{"compound": "rhombohedral InAl2P3", "space_group": "No. 146", "system": "neutral P monovacancy (site 1 of 4), 48-atom cell", "method": "r2SCAN meta-GGA", "net spin magnetization integrated over the cell [μ_B]": 1, "largest local spin magnetic moment μ_spin [μ_B]": 0.094}